Simulation summary

According to r2SCAN+rVV10, FeMoO4Cl (P4/nmm) has a formation energy of -1.8 eV per atom.